According to rev-vdW-DF2, an ordered monolayer of the amine C10H6F17N (R-NH2 → RNH2*, R = 1H,1H,2H,2H-perfluorodecyl) on adsorbate-free hexagonal-phase La2O3(0001) (packing density 2.99 molecules/nm², 2 per supercell) (remark: this kind of calculation missed its lab check; such tilts were far too large) has an avg. tail tilt vs. surface normal of 42 deg.

At the r²SCAN+rVV10 level, polar orthorhombic (Pca21) ZrO2 with Sn on 6.25% of the cation sites ((001) film at -2% biaxial strain, one quasi-random Zr30Sn2O64 cell, uniform polarization reversal with oxygen crossing the cation planes, through Pbcm) (remark: this method missed its lab check; real films switch at far lower fields) shows an intrinsic coercive field from the maximum slope of the switching path, forward of 13.1 MV/cm and an E_c (intrinsic, max. path slope, backward) of 13.1 MV/cm.

At the RPBE//r²SCAN+rVV10 level, the reaction Si-H* + MgCp2 → Si-Mg(C5H5)* + CpH (ligand exchange on a hydrogen-ended surface) on (2×1)-reconstructed Si0.5Ge0.5(100) surface with each dimer atom capped by a single hydrogen atom (A = 1.22 nm² per surface cell) (remark: not checked against measurements; one random arrangement of the alloy) shows an energy of adsorption before reaction, with negative values for bound states of 0.36 eV, a reaction energy ΔE, separated reactants → separated products of 0.57 eV, a reaction energy from separated reactants to adsorbed products, before desorption of 1.10 eV and an energy required to desorb the gaseous product of -0.53 eV.

According to transition-state theory with Eckart tunneling on PW6B95-D3(BJ)//ωB97X-D3(BJ), the gas-phase protolysis TiCpCl2F + HF → TiCpClF2 + HCl (remark: the same calculation in ωB97M-V missed its lab check on rates) has a log₁₀ of the second-order rate constant (cm³ molecule⁻¹ s⁻¹) in the infinite-pressure limit at 100 °C of -17.8, a log₁₀ of the second-order rate constant (cm³ molecule⁻¹ s⁻¹) in the infinite-pressure limit at 200 °C of -16.9, a log₁₀ of the second-order rate constant (cm³ molecule⁻¹ s⁻¹) in the infinite-pressure limit at 300 °C of -16.3 and a log₁₀ of the second-order rate constant (cm³ molecule⁻¹ s⁻¹) in the infinite-pressure limit at 400 °C of -15.9.

At the binary-encounter-Bethe (BEB) theory on G0W0 levels//ωB97X-D3(BJ) level, gaseous SiCl(OH)3 (name: chlorotrihydroxysilane) (remark: not checked against measurements) shows a total electron impact ionisation cross-section at 15 eV of 0.870 Å², a total electron impact ionisation cross-section at 20 eV of 3.16 Å², a total electron impact ionisation cross-section at 30 eV of 6.84 Å², a total electron impact ionisation cross-section at 50 eV of 10.3 Å², a total electron impact ionisation cross-section at 70 eV of 11.3 Å² and a total electron impact ionisation cross-section at 100 eV of 11.4 Å².

According to HISS, the complex formed by a H interstitial and Ti replacing Si in beta-silicon nitride (P63/m) (total magnetic moment 0 μB for q = +1 and 1 μB for q = 0, metastable configuration at q = 0) (remark: such values missed their lab check) has an emission bandwidth at 0 K for electron capture by a center of charge +1 of 0.65 eV and an emission FWHM at 0 K for hole capture in charge state 0 of 0.64 eV.

At the HSE06 ΔSCF on r²SCAN+rVV10 geometries level, an O atom (in CHO2; bonded to C, and to Sn of the surface) of the adsorbed product of the step OH* + HCOOH → O2CH* + H2O on hydroxylated rutile SnO2(110), with 4.7 terminal OH and 4.7 bridging OH per nm² (coverage 0.78 per nm²) (remark: its lab check passed, but had no case like this; the product may have lower forms) shows an O 1s core ionization energy (relative to the vacuum level of the surface with no adsorbate, calibrated using one experimental peak) of 537.41 eV and an O 1s BE shift from the substrate signal of 1.38 eV.

At the HSE06-D3(BJ)//r²SCAN+rVV10 level, the etch step (*O)3SiF + HF(g) + H2O(g) → (*O)2SiF2 + *OH + H2O(g) (HF breaking the Si-O back bond, with H2O as the proton's relay; biaxially strained by +4%) on α-cristobalite SiO2(101) with 4.9 single Si-OH groups per nm² (surface area of 1.76 nm² per cell) (remark: r2SCAN+rVV10 missed its lab check on barriers) shows a barrier height measured from the adsorbed state of 1.18 eV, an E_TS relative to the separated reactants of -0.15 eV, an energy barrier of the back reaction from the adsorbed products of 0.68 eV and an overall energy barrier, desorption included (largest energy rise from any state to any later state) of 1.18 eV.

At the r²SCAN ΔSCF level, a Zn atom (with a share of the trapped electrons; neighbours O at 2.01, 2.04 and 2.05 Å; nearest metal Ga at 2.46 Å; 1.75 Å from the defect) at an O vacancy holding one H (charge -1; as H on metal; the missing O was bonded to 1 Ga and 3 Zn; nearest metals Ga at 1.6 Å, Zn at 1.7 Å, Zn at 2.1 Å, Zn at 2.2 Å and Zn at 3.0 Å) in amorphous gallium zinc oxide with an atomic Ga:Zn ratio of 1:5 (remark: not checked against measurements; a learned potential made the glass; it may ionize in a larger cell; metals trap two of the electrons, and in HSE06 such forms are almost never as stable as charge +1; without the cell's charged background, about 0.2 eV higher per unit of positive charge) shows a Zn 2p BE shift vs. mean Zn BE of the defect-free film of -0.38 eV.

At the RPBE on r²SCAN geometries level, Au diffusion by exchange with a vacancy in Ta2AlC (P63/mmc) (occupying the Al lattice site, associated with a missing Al atom) (remark: the same calculation in r2SCAN missed its lab check) shows a Q at fixed vacancy concentration of 0.70 eV.

According to DFT (r2SCAN), the (111) surface of ZnTe (F-43m) (21.2 Å slab, with a stepped cut in a cell of 8.65 × 8.65 Å at 60°) (remark: may depend on the slab's thickness; may be a surface state) has a lowest of the 2 distinct vacuum-referenced ionization energies of 4.92 eV and a larger of the 2 distinct ionization energies of 5.76 eV.

At the RPBE on r²SCAN+rVV10 geometries level, a shorted FeCAP made of (001)-oriented Pca21 HfO2 and W(110) electrodes (8 cation planes thick, bcc W strained to fit the film, abrupt single-domain model, polarization counted from cubic fluorite, polarized from bottom to top, with one O moved from the film's outermost layer into the electrode at the top interface, one per 79 Å², neutral cell) (remark: the same calculation in r2SCAN+rVV10 missed its lab check) shows an energy with that O displaced into the electrode, relative to leaving it in place of 3.48 eV.

According to r²SCAN on HSE06 geometries, the complex formed by a Mg-site vacancy and Ti replacing Mg in rock-salt magnesium oxide (charge +2, spin 1, about C2v symmetry, nucleus: O with 5 Mg at 2.13 to 2.24 Å, with the most spin, mean of 2 alike) (remark: HSE06, which gave the structure, may spread the hole too far; in a test radical the isotropic part was over 25% off the all-electron value) has an a_iso(¹⁷O) of -37.6 MHz and a ¹⁷O anisotropic HFCC A_aniso (A∥ = A_iso + 2A_aniso) of -44.3 MHz.

According to PBEsol on r²SCAN geometries, dissolved Re in iridium oxide (IrO2) (P42/mnm) (Δμ_i ≤ 0 and vacancy E_f ≥ 0 as the only bounds on the rich limits, no limits from other compounds) (remark: the same calculation in r2SCAN missed its lab check; this route is in doubt) has an equilibrium activation energy for diffusion by the Ir vacancy mechanism, relative to its most stable site (Ir-rich limit) of 6.90 eV and an activation energy for Ir-vacancy-mediated diffusion at equilibrium under O-rich conditions, referenced to the most stable site of 4.25 eV.

According to r²SCAN with half a core hole, an O atom (neighbours Ga at 1.82 Å (which has 5 O), Ga at 1.97 Å (5 O), In at 2.09 Å (5 O)) in amorphous indium gallium oxide with an atomic In:Ga ratio of 1:2 (quenched structure 5, no defects, broadening of 1 eV, energy axis shifted so the ZnO peak matches experiment) (remark: such values missed their lab check; a learned potential made the glass) has an O K-edge absorption onset at a cross section of 0.25 Mb of 531.53 eV, a normalized first moment of the O K-edge XAS spectrum over 528–548 eV of 539.45 eV, an oxygen K-edge absorption peak energy (1st of 3 peaks) of 533.2 eV, an O K-edge XAS peak position (peak 2 of 3) of 536.1 eV and an O K-edge absorption peak energy (3rd of 3 peaks) of 540.2 eV.

According to DD-RSH-CAM, Cd replacing Ti in tetragonal lead titanate has an ε(0/-2) − E_v of 0.57 eV and an E_c − ε(0/-2) of 3.29 eV.

According to PBE0-D3(BJ) on r²SCAN+rVV10 geometries, the reaction Zr-O + CH3OH → Zr-OCH3 + H-O of one molecule with one Zr-O bond in amorphous ZrO2 (at one 2.18 Å bond picked for a low product, with the attacked Zr bonded to 6 O, and the leaving O to 4 Zr at angles of 100°, 103° and 106° to the bond) (remark: not checked against measurements; a learned potential made the glass; other bonds change too; the search is unsure in glasses with a metal) has an energy of the unreacted molecule adjacent to the bond vs. the isolated molecule and guest-free glass of 0.38 eV.

At the HSE06//r²SCAN+rVV10 level, a rearranged form of amorphous Al2O3 with OH, after adsorbing 3.6 HF per nm² (1.11 nm² cell) (remark: a rebuilt layer, which a real surface needn't reach; one patch of a glass that a learned potential made) shows a vacuum-referenced VBM of the slab's upper half of -8.02 eV and a lowest empty level of the top half of the slab, measured from vacuum of -2.15 eV.

According to DFT (r2SCAN), ruthenium (Ru) (Fm-3m) (tensile loading in the [221] direction, uniaxial stress state) has a lowest vibrational frequency of a small supercell strained 2.5% in tension (rigid translations removed, imaginary shown as negative) of 2.63 THz.

According to rev-vdW-DF2 with HSE06 band edges, Be replacing Zr in HZO (HfZrO4) (P21) (ordered structure, atoms exchanged with the bulk elements) (remark: not checked against measurements) has a midgap formation energy of 5.08 eV and a favored charge state for the Fermi level at the gap center of -2 e.

According to DFT (r2SCAN), an O atom (bonded to 2 In and 2 Zn; 3.15 Å from the defect) at an O vacancy (charge +2; the missing O was bonded to 1 Ga and 3 Zn; nearest metals Zn at 2.3 Å, Zn at 2.4 Å, Zn at 2.6 Å, Ga at 3.0 Å and Zn at 3.4 Å) in amorphous 2:1:3 indium-gallium-zinc oxide (remark: such values missed their lab check; a learned potential made the glass) has a C_Q(¹⁷O) of 4.07 MHz and a η (EFG) of 0.58.

At the r²SCAN+rVV10 level, Hf0.5Zr0.5O2:Zn (Pca2₁, 3.12% cation-site substitution, 1.56% of O sites vacant for charge balance) ((111)-oriented film at +2% epitaxial strain, biaxial, one Zr16Hf15ZnO63 special quasirandom structure, uniform switching through the t-phase) (remark: the tetragonal structure is distorted) shows a volume per cation at the transition state of 34.10 Å3 and a calculated band gap (at the transition state) of 4.31 eV.

According to RPBE//rev-vdW-DF2, SiHI2/TaSi2(10-12) (Si-terminated, Si precoverage 11.8 nm⁻²) (in-plane cell area 1.53 nm²) (remark: the same calculation in rev-vdW-DF2 missed its lab check on clean surfaces) has a ΔE_form with HI, SiH4 and H2 gases as the energy reference of -1.71 eV.

At the LAK with a full core hole on r²SCAN geometries level, an O atom (neighbours In at 2.05 Å (which has 4 O), In at 2.07 Å (5 O), In at 2.12 Å (5 O); 2.22 Å from the defect) at an O vacancy (charge +2; the missing O was bonded to 2 In and 2 Ga; nearest metals In at 2.2 Å, In at 2.5 Å, Ga at 2.5 Å, Ga at 2.6 Å and In at 3.0 Å) in amorphous In-Ga-Zn oxide (In:Ga:Zn = 2:1:1) (1 eV broadening, energy scale calibrated to ZnO's measured peak) (remark: such values missed their lab check; a learned potential made the glass; includes a lasting rearrangement of the glass) shows an O K-edge absorption onset at a cross section of 0.25 Mb of 531.38 eV, a normalized first moment of the O K-edge XAS spectrum over 528–548 eV of 538.48 eV, an oxygen K-edge absorption peak energy (1st of 3 peaks) of 532.8 eV, an O K-edge XAS peak position (peak 2 of 3) of 538.5 eV and an O K-edge absorption peak energy (3rd of 3 peaks) of 546.3 eV.